* amorphous SiO2 surface with F at an areal density of 4.1 atoms/nm², C atom (bonded to 3 H and C) of intact adsorbed BuPO3H2, 0.69 nm⁻² coverage: HSE06 ΔSCF on r²SCAN+rVV10 geometries (remark: not checked against measurements; one small patch, and a learned potential made the glass; the surface is metastable, as it has a lower form) core-level C 1s binding-energy shift (relative to C bonded to 3 H and C in gaseous BuPO3H2) 0.00 eV
* clean monoclinic HfO2(-111) surface, C atom (in C2F3O2; bonded to 2 O and C) of reacted CF3COOH (split into C2F3O2 (on Hf) and H (on O)), 0.76 nm⁻² coverage: r²SCAN ΔSCF on r²SCAN+rVV10 geometries (remark: not checked against measurements; other products may be lower; less sure, as electrons probably drifted into a level that the hole pulls down) C 1s core-level shift (CLS) from the line of C with bonds to 2 O and to C in gas-phase CF3COOH -2.13 eV, final-state contribution to the C 1s core-level shift relative to C bonded to 2 O and C in gas-phase CF3COOH -2.08 eV